DFT results

A Cu-for-Ni substitution in cubic Ra$_{2}$IrNiO$_{6}$ (#225) (1 out of 4) was studied in r2SCAN+rVV10 (remark: doubtful: the cell's symmetry or starting geometry may have kept it from a lower structure), where its ΔE$_{sub}$ equals 1.3 eV.
An In-for-Lu substitution in M-type lutetium tantalate (1 out of 4) was studied in AM05 (remark: doubtful: it includes the strain energy of another functional's geometry), where its ΔE$_{sub}$ equals 5.7 eV.
A Mg-for-Ag substitution (site 4 of 6) in trigonal AuAg$_{3}$In$_{2}$ (#156) (1 out of 24) was studied in DFT (PBEsol), where its ΔE$_{sub}$ equals -0.5 eV.
Sn substituting for Al (site 1 of 2) in MgZr12Al3 (P4/mmm) (1 in 6) was studied in r2SCAN+rVV10, where its ΔE$_{sub}$ equals -0.4 eV.
A Fe-for-Au substitution in A15 Ta$_{3}$Au (1 out of 8) was studied in MACE-MPA-0 (machine-learned potential), where its ΔE$_{sub}$ equals 0.3 eV.
In substituting for Pb (site 2 of 3) in Pb4Se3Te (Imm2) (1 in 16) was studied in DFT (PBEsol), where its ΔE$_{sub}$ equals 0.4 eV.
Within r2SCAN meta-GGA, a P-for-Al substitution in orthorhombic perovskite scandium aluminate (1 out of 8) is found to have a ΔE$_{sub}$ of 7.5 eV.
Within DFT (PBEsol), a Te-for-Ag substitution in orthorhombic AgC$_{2}$N$_{3}$ (silver dicyanamide) (#62) (1 out of 8) is found to have a ΔE$_{sub}$ of 1.0 eV.
Ru substituting for Rh in Rh2CuSi (Fm-3m) (1 in 16) was studied in HSE06 hybrid DFT, where its ΔE$_{sub}$ equals 0.9 eV.
Within rMS-RPBEl, a Ti-for-Nb substitution (14-fold site) in monoclinic Nb$_{6}$CP$_{2}$ (#12) (1 out of 18) (remark: doubtful: it includes the strain energy of another functional's geometry) is found to have a ΔE$_{sub}$ of -0.4 eV.
Within DFT (PBEsol), a Hg-for-Zn substitution in tetragonal Cu$_{4}$Zn$_{4}$Al (#139) (1 out of 12) is found to have a ΔE$_{sub}$ of 0.7 eV.
A Li-for-Pd substitution (14-fold site) in tetragonal Sc$_{4}$IrPd$_{3}$ (#123) (1 out of 12) was studied in r2SCAN+rVV10+SOC (remark: doubtful: it includes the strain energy of another functional's geometry), where its ΔE$_{sub}$ equals 1.9 eV.
Ba substituting for Rb (next to 4 Au and 2 Br) in Rb3AuBr2 (I4/mmm) (1 in 15) was studied in HSE06 hybrid DFT (remark: doubtful: it includes the strain energy of another functional's geometry), where its ΔE$_{sub}$ equals -0.3 eV.
A Sr-for-Ca substitution in brownmillerite-type dicalcium aluminate (1 out of 8) was studied in r2SCAN+D3(BJ)-ATM, where its ΔE$_{sub}$ equals 0.5 eV.
Li substituting for Bi in MgBi2O6 (P42/mnm) (1 in 8) was studied in HSE06 hybrid DFT (remark: doubtful: it includes the strain energy of another functional's geometry), where its ΔE$_{sub}$ equals 5.6 eV.
Within DFT (PBEsol), S substituting for Se (site 1 of 2) in Sc3SbSe2 (C2/c) (1 in 12) is found to have a ΔE$_{sub}$ of -0.6 eV.